{"compound": "C10H14O4Pt", "space_group": "P-1", "system": "(001) biaxial strain, ε = +1%", "method": "rVV10", "remark": "doubtful", "hole mass (harmonic mean over directions) [m_e]": 2.613}
{"compound": "WRuCu", "space_group": "I4mm", "method": "DFT (LDA)", "reflectance at 589 nm [%]": 54.38, "refractive index at 589 nm": 4.346, "extinction coefficient at 589 nm": 3.086, "refractive index at 193 nm": 1.258, "extinction coefficient at 193 nm": 2.807}
{"compound": "Ir3Te4", "space_group": "R-3m", "system": "+1.6% biaxial strain in the (11-20) plane, other dimensions held", "method": "DFT-PBEsol", "density of states within about 0.2 eV of the Fermi level [states/eV per atom]": 0.868, "mean in-plane stress, positive in tension [GPa]": 2.135}
{"compound": "VS", "space_group": "P63mc", "method": "DFT-PBEsol", "net magnetic moment [μB/atom]": 1.2}
{"compound": "L12 AgCu3", "space_group": "Pm-3m", "method": "EAM (force field)", "remark": "without LO-TO splitting", "highest zone-center phonon frequency [cm-1]": 226}
{"compound": "CuZnF5", "space_group": "C2/m", "method": "SevenNet-0 (machine-learned potential)", "shear modulus (Hill average) [GPa]": 21.58, "Young's modulus (Hill average) [GPa]": 56.13, "Poisson's ratio (Hill average)": 0.300, "longitudinal speed of sound in a polycrystal [km/s]": 4.239, "transverse speed of sound in a polycrystal [km/s]": 2.265, "elastic Debye temperature [K]": 323.5}
{"compound": "PbCuF4", "space_group": "C2/m", "method": "DFT (r2SCAN)", "net magnetic moment [μB/atom]": 0.2}
{"compound": "Pb4CdS3Se2", "space_group": "I4/mmm", "method": "hybrid DFT (HSE06)", "calculated smallest direct gap [eV]": 1.032}
{"compound": "Ni2CuGa", "space_group": "P4/mmm", "method": "WC", "remark": "without LO-TO splitting", "highest zone-center phonon frequency [cm-1]": 304}
{"compound": "In2O3", "space_group": "C2/m", "system": "at 5 GPa", "method": "PBEsol+D3(BJ)", "hole mass (harmonic mean over directions) [m_e]": 1.193}
{"compound": "NiRhF6", "space_group": "P312", "method": "TPSS", "density of states within about 0.2 eV of the Fermi level [states/eV per atom]": 0.620, "spin polarisation near the Fermi level [%]": -72.42, "largest spin moment on one atom [μB]": 1.762}
{"compound": "MgCdHg2Se4", "space_group": "R3m", "system": "R3m chemical order, 30% hetero-pairs", "method": "SevenNet-0+D3(BJ) (machine-learned potential)", "volume [Å³/atom]": 28}
{"compound": "Na2FeH4", "space_group": "I4/mmm", "method": "PBEsol+SOC", "density of states within about 0.2 eV of the Fermi level [states/eV per atom]": 0.454, "largest orbital moment on one atom, in size [μB]": 0.096}
{"compound": "KNaZnCdBiSb", "space_group": "P3m1", "method": "PET-OMAD-S (machine-learned potential)", "formation energy [eV/atom]": -0.3}
{"compound": "Ba3As2Bi", "space_group": "P-62m", "method": "DFT-PBEsol", "remark": "without LO-TO splitting", "highest zone-center phonon frequency [cm-1]": 185}
{"compound": "Ti2TaNbRu2Al10", "space_group": "I4/mmm", "method": "DFT (r2SCAN)", "lattice constant a [Å]": 5.387, "lattice constant c [Å]": 16.85, "density [g/cm³]": 5.716, "mean distance to the nearest neighbour [Å]": 2.690}